compound	symmetry	theory	remark	result
intermetallic VCrPd	P4/nmm	r2SCAN meta-GGA	With all its spins parallel, the crystal lies 98 meV per spin above this order in r2SCAN, which is far less than in the model. So its spins don't follow the model, and none of these values can be relied on	mean atomic spin moment of vanadium including its induced spin density 1.47 μ_B; mean atomic spin moment of chromium including its induced spin density 2.39 μ_B
hafnium iron germanide Hf2FeGe	P21/m	r2SCAN meta-GGA	-	mean atomic spin moment of iron including its induced spin density 1.3 μ_B